## Co5RhMoW in Amm2
DFT-PBEsol results
cell volume per atom: 11.6 Å³/atom

## InCuLa in P31m, substitutional Mg impurity at the In site, 1 of 9 replaced
BLYP results
electronic DOS in a window of about ±0.4 eV centered on the Fermi energy: 0.715 states/eV per atom

## YMg2As2, (11-20)-oriented film, thickness t ≈ 11 Å (ordered-cell indices), Cd substitution at the outermost Mg sites
DFT-HSE06 results
work function: 3.97 eV

## Ag4NiSc5 in P4/mmm
DFT-PBEsol results
remark: without LO-TO splitting
highest-frequency Γ mode without LO–TO splitting: 251 1/cm